At the r²SCAN level, the Nb2O5 (001) surface in C2 (O termination above Nb) shows an isotropic part of the surface stress tensor (positive for tension) of 1.6 N/m. According to r²SCAN, the (110) surface of Zn5Al3 in Cmmm (ending in half a plane of Zn over ZnAl) has an isotropic part of the surface stress tensor (positive for tension) of 1.8 N/m.